Calculated properties

formula  space group  method  result
AgLa2OP2  C2/m  DFT-r2SCAN  La RMS displacement per axis at 0 K 0.035 Å; Ag RMS displacement per axis at 0 K 0.043 Å; P RMS displacement per axis at 0 K 0.053 Å; O RMS displacement per axis at 0 K 0.059 Å
CaO2  Pna21  DFT-r2SCAN  Ca RMS displacement per axis at 0 K 0.046 Å; O RMS displacement per axis at 0 K 0.060 Å
eta-CNb4Ni2  -  DFT-r2SCAN  Nb RMS displacement per axis at 0 K 0.034 Å; Ni RMS displacement per axis at 0 K 0.042 Å; C RMS displacement per axis at 0 K 0.051 Å
CsCuO2  Cmcm  DFT-r2SCAN  Cs RMS displacement per axis at 0 K 0.048 Å; Cu RMS displacement per axis at 0 K 0.043 Å; O RMS displacement per axis at 0 K 0.067 Å